First-principles data

AuAlS2 in #166
functional: r²SCAN+rVV10
magnetic moment per atom: 0.0 μ_B/atom

Ac2MgZn3Ge4 in #115
functional: r²SCAN+rVV10
magnetic moment per atom: 0.0 μ_B/atom

PbHfF6 in #67
functional: r2SCAN meta-GGA
magnetic moment per atom: 0.0 μ_B/atom

Cs2Sr4I9 in #2
functional: r²SCAN+rVV10
magnetic moment per atom: 0.0 μ_B/atom

FeRhF6 in #148
functional: GGA-PBE
magnetic moment per atom: 0.0 μ_B/atom

La2CoCrO6 in P21/c
functional: GGA-PBE
magnetic moment per atom: 0.3 μ_B/atom

Tl4Pb3Se5 in #166
functional: r²SCAN+rVV10
magnetic moment per atom: 0.0 μ_B/atom

SrMg3Pd2 in #191
functional: r2SCAN meta-GGA
magnetic moment per atom: 0.0 μ_B/atom

Si2B2O7 in #8
functional: HSE06 hybrid DFT
magnetic moment per atom: 0.0 μ_B/atom

Th(SO4)(SeO4) in #119
functional: r2SCAN meta-GGA
magnetic moment per atom: 0.0 μ_B/atom

Zr2FeCo3Si4 in #115
functional: r2SCAN meta-GGA
magnetic moment per atom: 0.0 μ_B/atom

CaAg4SnTe4 in #99
functional: HSEsol
magnetic moment per atom: 0.0 μ_B/atom